- HfC (Fm-3m), vacancy-mediated migration of germanium, on C's site, paired with a vacancy of C, rich limits set by the pure elements or spontaneous vacancies, ignoring other compounds: PBEsol on r²SCAN geometries (remark: the same calculation in r2SCAN missed its lab check; diffusion in real samples may be far faster) Ea for diffusion, equilibrium cv, Hf-rich 3.33 eV, Ea for diffusion, equilibrium cv, C-rich 4.55 eV
- NbSi2 (P6222), Rh migration by the vacancy mechanism, on Nb's site, paired with a vacancy of Nb, rich limits set by the pure elements or spontaneous vacancies, ignoring other compounds: r²SCAN (remark: this method missed its lab check; an upper bound; diffusion in real samples may be far faster) Ea for diffusion, equilibrium cv, Nb-rich 8.52 eV, Ea for diffusion, equilibrium cv, Si-rich 6.91 eV
- Ta (Im-3m), Y migration by the vacancy mechanism, on Ta's site, paired with a vacancy of Ta: RPBE on r²SCAN geometries (remark: the same calculation in r2SCAN missed its lab check on differences between solutes; may not be converged with the cell's size) activation energy of diffusion with equilibrium vacancies 2.86 eV, extrinsic diffusion activation energy (fixed vacancy concentration) -0.09 eV
- Ni3Si (Pm-3m), vacancy-mediated migration of rhenium, on Ni's site, paired with a vacancy of Ni, rich limits set by the pure elements or spontaneous vacancies, ignoring other compounds: r²SCAN (remark: this method missed its lab check; diffusion in real samples may be far faster) Ea for diffusion, equilibrium cv, Ni-rich 2.58 eV, Ea for diffusion, equilibrium cv, Si-rich 2.00 eV
- AlTi2C (P6_3/mmc), vacancy-mediated migration of sodium, on Al's site, paired with a vacancy of Al: PBEsol on r²SCAN geometries (remark: the same calculation in r2SCAN missed its lab check; a structure wasn't relaxed in its final electronic state; diffusion in real samples may be far faster) activation energy for diffusion including the vacancy formation energy relative to bulk aluminum 3.73 eV
- ZrN (Fm-3m), vacancy-mediated migration of antimony, on N's site, paired with a vacancy of N, rich limits set by the pure elements or spontaneous vacancies, ignoring other compounds: optB86b-vdW on r²SCAN geometries (remark: the same calculation in r2SCAN missed its lab check; diffusion in real samples may be far faster) Ea for diffusion, equilibrium cv, Zr-rich 2.99 eV, Ea for diffusion, equilibrium cv, N-rich 5.81 eV
- Al3Nb (I4/mmm), vacancy-mediated migration of manganese, on Al's site, paired with a vacancy of Al, rich limits set by the pure elements or spontaneous vacancies, ignoring other compounds: r²SCAN (remark: this method missed its lab check; diffusion in real samples may be far faster) Ea for diffusion, equilibrium cv, Nb-rich 3.05 eV, Ea for diffusion, equilibrium cv, Al-rich 3.70 eV
- CoSi2 (Fm-3m), vacancy-mediated migration of rhodium, starting from Rh on Si's site and a vacancy of Si, whose lowest pair has Rh moved to Co's site, rich limits set by the pure elements or spontaneous vacancies, ignoring other compounds: RPBE on r²SCAN geometries (remark: the same calculation in r2SCAN missed its lab check; an upper bound; a lower path may be missing; diffusion in real samples may be far faster) Ea for diffusion, equilibrium cv, Co-rich 2.60 eV, Ea for diffusion, equilibrium cv, Si-rich 3.22 eV
- TiSi2 (Cmcm), vacancy-mediated migration of chromium, on Ti's site, paired with a vacancy of Ti, axes a < c < b, rich limits set by the pure elements or spontaneous vacancies, ignoring other compounds: r²SCAN (remark: this method missed its lab check; an upper bound; diffusion in real samples may be far faster) Ea for diffusion, equilibrium cv, Ti-rich 7.46 eV, Ea for diffusion, equilibrium cv, Si-rich 6.05 eV
- IrO2 (P42/mnm), K migration by the vacancy mechanism, on Ir's site, paired with a vacancy of Ir, rich limits set by the pure elements or spontaneous vacancies, ignoring other compounds: PBEsol on r²SCAN geometries (remark: the same calculation in r2SCAN missed its lab check; a structure wasn't relaxed in its final electronic state; an upper bound; diffusion in real samples may be far faster) Ea for diffusion, equilibrium cv, Ir-rich 6.95 eV, Ea for diffusion, equilibrium cv, O-rich 4.29 eV
- RuSi (Pm-3m), vacancy-mediated migration of calcium, on Si's site, paired with a vacancy of Si, rich limits set by the pure elements or spontaneous vacancies, ignoring other compounds: PBEsol on r²SCAN geometries (remark: the same calculation in r2SCAN missed its lab check; may not be converged with the cell's size; diffusion in real samples may be far faster) Ea for diffusion, equilibrium cv, Ru-rich 2.61 eV, Ea for diffusion, equilibrium cv, Si-rich 3.53 eV
- MoSi2 (I4/mmm), vacancy-mediated migration of potassium, on Si's site, paired with a vacancy of Si, rich limits set by the pure elements or spontaneous vacancies, ignoring other compounds: PBEsol on r²SCAN geometries (remark: the same calculation in r2SCAN missed its lab check; may not be converged with the cell's size; diffusion in real samples may be far faster) Ea for diffusion, equilibrium cv, Mo-rich 1.99 eV, Ea for diffusion, equilibrium cv, Si-rich 2.90 eV
- Ru2Al3 (I4/mmm), Mn migration by the vacancy mechanism, on Ru's site, paired with a vacancy of Ru, rich limits set by the pure elements or spontaneous vacancies, ignoring other compounds: RPBE on r²SCAN geometries (remark: the same calculation in r2SCAN missed its lab check; an upper bound; diffusion in real samples may be far faster) Ea for diffusion, equilibrium cv, Ru-rich 5.29 eV, Ea for diffusion, equilibrium cv, Al-rich 3.61 eV
- Mo (Im-3m), vacancy-mediated migration of scandium, on Mo's site, paired with a vacancy of Mo: optB86b-vdW on r²SCAN geometries (remark: the same calculation in r2SCAN missed its lab check on differences between solutes) activation energy of diffusion with equilibrium vacancies 4.08 eV, extrinsic diffusion activation energy (fixed vacancy concentration) 1.19 eV
- W2C (P-31m), vacancy-mediated migration of zinc, on W's site, paired with a vacancy of W, rich limits set by the pure elements or spontaneous vacancies, ignoring other compounds: r²SCAN (remark: this method missed its lab check; diffusion in real samples may be far faster) Ea for diffusion, equilibrium cv, W-rich 4.14 eV, Ea for diffusion, equilibrium cv, C-rich 4.10 eV
- ScAl3 (Pm-3m), vacancy-mediated migration of yttrium, starting from Y on Al's site and a vacancy of Al, whose lowest pair has Y moved to Sc's site, rich limits set by the pure elements or spontaneous vacancies, ignoring other compounds: RPBE on r²SCAN geometries (remark: the same calculation in r2SCAN missed its lab check; diffusion in real samples may be far faster) Ea for diffusion, equilibrium cv, Al-rich 2.19 eV, Ea for diffusion, equilibrium cv, Sc-rich 1.61 eV
- Ni2Si (Pnma), vacancy-mediated migration of osmium, on Ni's site, paired with a vacancy of Ni, axes b < a < c, rich limits set by the pure elements or spontaneous vacancies, ignoring other compounds: PBEsol on r²SCAN geometries (remark: the same calculation in r2SCAN missed its lab check; diffusion in real samples may be far faster) Ea for diffusion, equilibrium cv, Ni-rich 2.83 eV, Ea for diffusion, equilibrium cv, Si-rich 1.89 eV
- AuAl2 (Fm-3m), Ag migration by the vacancy mechanism, on Al's site, paired with a vacancy of Al, rich limits set by the pure elements or spontaneous vacancies, ignoring other compounds: RPBE on r²SCAN geometries (remark: the same calculation in r2SCAN missed its lab check; diffusion in real samples may be far faster) Ea for diffusion, equilibrium cv, Au-rich 1.64 eV, Ea for diffusion, equilibrium cv, Al-rich 2.27 eV
- V2AlC (P63/mmc), W migration by the vacancy mechanism, on Al's site, paired with a vacancy of Al: optB86b-vdW on r²SCAN geometries (remark: the same calculation in r2SCAN missed its lab check; diffusion in real samples may be far faster) activation energy for diffusion including the vacancy formation energy relative to bulk aluminum 4.22 eV
- AlRh (Pm-3m), vacancy-mediated migration of bismuth, on Al's site, paired with a vacancy of Al, rich limits set by the pure elements or spontaneous vacancies, ignoring other compounds: RPBE on r²SCAN geometries (remark: the same calculation in r2SCAN missed its lab check; an upper bound; diffusion in real samples may be far faster) Ea for diffusion, equilibrium cv, Rh-rich 1.26 eV, Ea for diffusion, equilibrium cv, Al-rich 2.84 eV
- NiSi (Pnma), vacancy-mediated migration of scandium, on Ni's site, paired with a vacancy of Ni, axes b < a < c, rich limits set by the pure elements or spontaneous vacancies, ignoring other compounds: PBEsol on r²SCAN geometries (remark: the same calculation in r2SCAN missed its lab check; an upper bound; diffusion in real samples may be far faster) Ea for diffusion, equilibrium cv, Ni-rich 3.53 eV, Ea for diffusion, equilibrium cv, Si-rich 2.35 eV
- RuAl (Pm-3m), Hf migration by the vacancy mechanism, starting from Hf on Ru's site and a vacancy of Ru, whose lowest pair has Hf moved to Al's site, rich limits set by the pure elements or spontaneous vacancies, ignoring other compounds: PBEsol on r²SCAN geometries (remark: the same calculation in r2SCAN missed its lab check; an upper bound; diffusion in real samples may be far faster) Ea for diffusion, equilibrium cv, Ru-rich 4.00 eV, Ea for diffusion, equilibrium cv, Al-rich 2.75 eV
- MoC (P-6m2), vacancy-mediated migration of osmium, on Mo's site, paired with a vacancy of Mo, rich limits set by the pure elements or spontaneous vacancies, ignoring other compounds: r²SCAN (remark: this method missed its lab check; diffusion in real samples may be far faster) Ea for diffusion, equilibrium cv, Mo-rich 9.09 eV, Ea for diffusion, equilibrium cv, C-rich 8.66 eV
- TaN (P-62m), W migration by the vacancy mechanism, on Ta's site, paired with a vacancy of Ta, rich limits set by the pure elements or spontaneous vacancies, ignoring other compounds: r²SCAN (remark: this method missed its lab check; may not be converged with the cell's size; a lower path may be missing; diffusion in real samples may be far faster) Ea for diffusion, equilibrium cv, Ta-rich 6.73 eV, Ea for diffusion, equilibrium cv, N-rich 4.03 eV
- ZrC (Fm-3m), vacancy-mediated migration of nickel, on Zr's site, paired with a vacancy of Zr, rich limits set by the pure elements or spontaneous vacancies, ignoring other compounds: r²SCAN (remark: this method missed its lab check; a lower path may be missing; diffusion in real samples may be far faster) Ea for diffusion, equilibrium cv, Zr-rich 9.23 eV, Ea for diffusion, equilibrium cv, C-rich 8.08 eV
- Ti2N (P42/mnm), Nb migration by the vacancy mechanism, on Ti's site, paired with a vacancy of Ti, rich limits set by the pure elements or spontaneous vacancies, ignoring other compounds: RPBE on r²SCAN geometries (remark: the same calculation in r2SCAN missed its lab check; diffusion in real samples may be far faster) Ea for diffusion, equilibrium cv, Ti-rich 6.03 eV, Ea for diffusion, equilibrium cv, N-rich 4.26 eV
- Mo3Si (Pm-3n), vacancy-mediated migration of aluminum, on Mo's site, paired with a vacancy of Mo, rich limits set by the pure elements or spontaneous vacancies, ignoring other compounds: RPBE on r²SCAN geometries (remark: the same calculation in r2SCAN missed its lab check; an upper bound; diffusion in real samples may be far faster) Ea for diffusion, equilibrium cv, Mo-rich 3.95 eV, Ea for diffusion, equilibrium cv, Si-rich 3.54 eV
- VN (P-6m2), vacancy-mediated migration of cadmium, on V's site, paired with a vacancy of V, rich limits set by the pure elements or spontaneous vacancies, ignoring other compounds: PBEsol on r²SCAN geometries (remark: the same calculation in r2SCAN missed its lab check; a structure wasn't relaxed in its final electronic state; diffusion in real samples may be far faster) Ea for diffusion, equilibrium cv, V-rich 6.97 eV, Ea for diffusion, equilibrium cv, N-rich 4.22 eV
- RhSi (Pnma), In migration by the vacancy mechanism, on Si's site, paired with a vacancy of Si, axes b < a < c, rich limits set by the pure elements or spontaneous vacancies, ignoring other compounds: RPBE on r²SCAN geometries (remark: the same calculation in r2SCAN missed its lab check; diffusion in real samples may be far faster) Ea for diffusion, equilibrium cv, Rh-rich 2.08 eV, Ea for diffusion, equilibrium cv, Si-rich 3.66 eV
- ZrSi2 (Cmcm), vacancy-mediated migration of copper, on Si's site, paired with a vacancy of Si, axes c < a < b, rich limits set by the pure elements or spontaneous vacancies, ignoring other compounds: PBEsol on r²SCAN geometries (remark: the same calculation in r2SCAN missed its lab check; diffusion in real samples may be far faster) Ea for diffusion, equilibrium cv, Zr-rich 1.49 eV, Ea for diffusion, equilibrium cv, Si-rich 2.62 eV
- Os (P6_3/mmc), vacancy-mediated migration of manganese, on Os's site, paired with a vacancy of Os: RPBE on r²SCAN geometries (remark: the same calculation in r2SCAN missed its lab check on differences between solutes) activation energy of diffusion with equilibrium vacancies 5.82 eV, extrinsic diffusion activation energy (fixed vacancy concentration) 2.75 eV
- Ru (P6_3/mmc), vacancy-mediated migration of yttrium, on Ru's site, paired with a vacancy of Ru: PBEsol on r²SCAN geometries (remark: the same calculation in r2SCAN missed its lab check on differences between solutes) activation energy of diffusion with equilibrium vacancies 4.53 eV, extrinsic diffusion activation energy (fixed vacancy concentration) 1.49 eV